DFT results

| Compound | Space group | Functional | Result |
|---|---|---|---|
| SrNi2C2 | Cmmm | r2SCAN meta-GGA | average volume per atom 15.0 Å³ per atom |
| ScBN2 | I-42d | r2SCAN meta-GGA | total magnetic moment per atom 0.00 μB per atom |
| Sc<sub>2</sub>SnSe<sub>5</sub> | C2/m, No. 12 | r²SCAN+rVV10 | average volume per atom 24.9 Å³ per atom |
| CoPd<sub>6</sub>PtSi<sub>4</sub> | P-62m, No. 189 | r2SCAN meta-GGA | density 9.94 g/cm3; ΔE vs. competing phases 55 meV per atom; density of states at the Fermi level 0.16 per eV per atom |